DFT results

We ran HSE06 on monoclinic MoOF4 [C2/c] and found that its calculated smallest direct gap is 5.586 eV.
We ran PBEsol on rhombohedral double perovskite Ba2BiTaO6 (9 GPa) and found that its lattice constant a is 5.980 Å, its lattice constant c is 14.19 Å, its density is 8.621 g/cm³, its mean distance to the nearest neighbour is 2.130 Å, its shortest distance from Ba to its first shell of neighbours is 2.601 Å and its longest distance from Ba to its first shell of neighbours is 2.601 Å.